First-principles data

GaAl₅P₃Sb₃ (#25) was studied in r2SCAN, where its volume equals 24.5 Å³/atom.
Within r2SCAN, the (001) surface of PdCuSn (I4/mmm) (6.8 Å film) is found to have a mean distance to the nearest neighbour of 2.675 Å, a distance between the film's outermost nuclei of 4.199 Å and a shortest distance between two atoms of 2.642 Å.
an InAl₂As₃(010) slab (#9) (film thickness 18.5 Å) was studied in r2SCAN, where its electron affinity equals 4.01 eV.
A thin film exposing the (110) face of Ta₄VMo (film thickness ~9 Å) was studied in PBEsol, where its work function equals 4.77 eV.
Within PBEsol, a neutral vacancy on the Al sublattice (VAl) in Fe₃AlN₄ (#160) (32-atom host supercell, chemical potentials taken from the elemental phases) is found to have a defect formation energy of 5.90 eV.
Within RS-DDH, a Br atom occupying a F lattice site (BrF) in PdPbF₆ (#148) (1 of 24 replaced) is found to have a calculated widest gap near the Fermi level of 3.554 eV and a calculated gap between filled and empty levels of 3.554 eV.
Within r2SCAN, the (10-10) surface of Ta2NbC3 (P-3m1) (10.9 Å film) is found to have a surface energy of 3.36 J/m2.
Within r2SCAN, Cr₅MnSi₂ (#115) is found to have a lattice constant a of 4.462 Å and a lattice constant c of 4.471 Å.
A S atom occupying a Cl lattice site (SCl) in Li₂IrCl₆ (#148) (16.7% S doping) was studied in LDA, where its density of states within about 0.4 eV of the Fermi level equals 0.318 states/eV per atom, its spin polarisation near the Fermi level equals -31.64 %, its net spin moment of the cell equals 1.98 μB and its largest spin moment on one atom equals 0.554 μB.
Co₂PtNiCu₄ (#156) was studied in HSE06, where its calculated band gap equals 0.00 eV.
Pd₂AgSn (#225) was studied in HSE06, where its density of states within about 0.4 eV of the Fermi level equals 0.311 states/eV per atom, its shear modulus (Hill average) equals 27.55 GPa, its Young's modulus (Hill average) equals 77.54 GPa, its elastic constant C11 equals 148.2 GPa, its elastic constant C12 equals 134.6 GPa and its elastic constant C44 equals 62.87 GPa.
A sheet of ScI3 (R-3) (3 layers) was studied in HSE06+D3, where its ionization energy equals 6.91 eV.
Ti₁₂CO₃N₂ (#35) was studied in MACE-MPA-0 (machine-learned potential), where its energy of formation equals -1.51 eV/atom.
Within r2SCAN, MgZrRhCu (#216) is found to have a lattice constant a of 6.383 Å.
Within optB86b-vdW, a neutral Ga vacancy in V3GaC2 (P63/mmc) (48-atom cell) is found to have a density of states within about 0.4 eV of the Fermi level of 0.583 states/eV per atom.
a RhNiP(10-10) slab (#189) (film thickness 5.1 Å) was studied in optB88-vdW, where its density of states within about 0.2 eV of the Fermi level equals 0.769 states/eV per atom.